| Formula | System | Theory | Remark | ΔE_ads, reactive, from the gas phase (exothermic < 0) [eV] |
|---|---|---|---|---|
| H2S adsorbed at the hydroxylated (111) facet of bixbyite-structured In2O3 bearing 3.4 bridging OH groups per nm² | coverage 0.56 per nm², reacted: split into SH (on In) and H (on O), 1 S-H bond opened | RPBE-D3//r2SCAN+rVV10 | not checked against measurements; other products may be lower | -1.21 |
| BuNH2 adsorbed on hydroxylated anatase TiO2(001), with 4.7 terminal OH per nm² | coverage 0.78 per nm², reacted: C4H12N (with H from the surface, unbound) | ωB97M-V//r2SCAN+rVV10 | not checked against measurements; the real surface's reconstruction is left out; other products may be lower | -1.30 |
| MeCHO adsorbed on amorphous Al2O3 with 7.2 OH per nm² | coverage 0.90 per nm², reacted: 1 of its C on 1 O, its O on 2 Al, H2O came loose from the slab, and in the surface 2 Al-O and 1 O-H bonds opened and 1 O-H bond formed | RPBE-D3//r2SCAN+rVV10 | not checked against measurements; one small patch, and a learned potential made the glass; the surface is metastable, as it has a lower form; other products may be lower | -0.90 |
| TiCl4 adsorbed on bare monoclinic ZrO2(001) | coverage 0.93 per nm², reacted: split into TiCl3 (on O and Zr) and Cl (on Zr), 1 Ti-Cl bond opened | r2SCAN+rVV10 | not checked against measurements; the surface is metastable, as it has a lower form; other products may be lower | -4.07 |
| SiH3Cl adsorbed on the clean, buckled-dimer Si(100)-p(2×2) surface | coverage 0.85 per nm², reacted: split into SiH3 (on Si) and Cl (on Si), 1 Si-Cl bond opened | RPBE-D3//r2SCAN+rVV10 | the same calculation in r2SCAN+rVV10 missed its lab check; other products may be lower | -2.04 |
| CoCp(CO)2 adsorbed on bare Rh(111) | coverage 1.01 per nm², reacted: split into CoC6H5O (on Rh) and CO (on Rh), 1 Co-C bond opened | rev-vdW-DF2 | the same calculation in r2SCAN+rVV10 missed its lab check; other products may be lower | -3.56 |
| Cl2 on NH-terminated TiN(111), with 1 ML NH in the next-layer N sites | coverage 1.08 per nm², reacted: split into 2 × Cl (on Ti), 1 Cl-Cl bond opened | RPBE | not checked against measurements; an idealized termination | -2.61 |
| 3-hexyne adsorbed on amorphous SiO2 with 2.1 OSiMe3 and 2.1 OH per nm² | coverage 0.69 per nm², reacted: C7H13 (with CH3 from the surface, on Si) | ωB97M-V//r2SCAN+rVV10 | not checked against measurements; one small patch, and a learned potential made the glass; the surface is metastable, as it has a lower form; other products may be lower | -1.59 |